Computed values

- TaAl3 [I4/mmm, #139], D0₂₂, shear (001)/[110], all other stress components relaxed: DFT (r2SCAN) volume change (at 1.4% shear strain) 0.0 %, volume change (at 3.5% shear strain) 0.1 %, volume change (at 7% shear strain) 0.4 %, volume change (at 10.5% shear strain) 1.0 %, volume change (at 14% shear strain) 1.8 %, volume change (at 17.5% shear strain) 2.7 %
- Co [P63/mmc, #194], uniaxial strain ⊥ (11-20), zero transverse strain: DFT (PBEsol) (remark: past the first instability in PBEsol) volume change (at 60% tensile strain) 60.0 %
- ZrN [Fm-3m, #225], uniaxial tension along [111] superimposed on a constant hydrostatic pressure of 4 GPa, other stress components relaxed, stress and strain relative to the hydrostatic state: DFT (r2SCAN) (remark: past the first instability in r2SCAN) volume change (at 22.5% tensile strain) 12.6 %, volume change (at 25% tensile strain) 14.5 %, volume change (at 27.5% tensile strain) 16.5 %, volume change (at 30% tensile strain) 18.5 %, volume change (at 32.5% tensile strain) 20.6 %, volume change (at 35% tensile strain) 22.7 %
- CeO2 [Fm-3m, #225], CaF2-type, under uniaxial tensile stress along [100]: DFT (r2SCAN) (remark: run without spin, though a magnetic state lies lower at the highest stress; past the first instability in r2SCAN) volume change (at 37.5% tensile strain) 28.6 %, volume change (at 40% tensile strain) 31.4 %, volume change (at 42.5% tensile strain) 34.1 %, volume change (at 45% tensile strain) 36.9 %, volume change (at 47.5% tensile strain) 39.8 %, volume change (at 50% tensile strain) 42.9 %
- TiB2 [P6/mmm, #191], AlB2-type crystal, [-12-10] shear loading on (10-10), cell otherwise free to relax: DFT (r2SCAN) volume change (at 21% shear strain) 3.2 %, volume change (at 24.5% shear strain) 4.4 %, volume change (at 28% shear strain) 5.9 %, volume change (at 29.8% shear strain) 7.0 %, volume change (at 30.6% shear strain) 7.6 %, volume change (at 31.5% shear strain) 8.4 %
- Ga2O3 [R-3c, #167], corundum-type, [0001] tensile loading, remaining stresses kept at zero: DFT (r2SCAN) (remark: past the first instability in r2SCAN) volume change (at 12.5% tensile strain) 7.4 %, volume change (at 15% tensile strain) 9.2 %, volume change (at 17.5% tensile strain) 11.0 %, volume change (at 20% tensile strain) 13.8 %, volume change (at 21.2% tensile strain) 15.1 %, volume change (at 22.5% tensile strain) 17.5 %
- Hf [P63/mmc, #194], pure shear stress on the (0001) plane in the [2-1-10] direction: DFT (r2SCAN) volume change (at 19.2% shear strain) -0.4 %, volume change (at 21% shear strain) -0.4 %
- GeTe [R3m, #160], polar rhombohedral structure, in uniaxial strain normal to (10-10), lateral lattice held: DFT (r2SCAN) volume change (at 4.5% tensile strain) 4.5 %, volume change (at 6% tensile strain) 6.0 %
- Zr [P63/mmc, #194], tensile axis ∥ [2-1-10], all other σij = 0: DFT (r2SCAN) volume change (at 1% tensile strain) 0.4 %, volume change (at 2.5% tensile strain) 1.0 %, volume change (at 3.8% tensile strain) 1.4 %, volume change (at 4.4% tensile strain) 1.5 %, volume change (at 5% tensile strain) 1.5 %, volume change (at 5.3% tensile strain) 1.5 %
- ZrB2 [P6/mmm, #191], structure type AlB2, tensile axis ∥ [2-1-10], other σij = 0: DFT (r2SCAN) volume change (at 1% tensile strain) 0.7 %, volume change (at 2.5% tensile strain) 1.7 %, volume change (at 5% tensile strain) 3.5 %, volume change (at 7.5% tensile strain) 5.4 %, volume change (at 10% tensile strain) 7.2 %